First-principles data

1. dissociative (e,2e) ionization of gas-phase CuCl(OH) to OH⁺ and neutral CuCl: ωB97M-V//ωB97X-D3(BJ) (remark: not checked against measurements; the double hybrid and the other functionals disagree) thermodynamic threshold (T = 0 K) 15.43 eV
2. gas-phase dissociative electron attachment e⁻ + Nb(NtBu)(NEt2)2 → Nb(NEt2)2⁻ + NtBu: ωB97M-V//ωB97X-D3(BJ) (remark: not checked against measurements; the double hybrid and the other functionals disagree) thermodynamic threshold (T = 0 K) 5.03 eV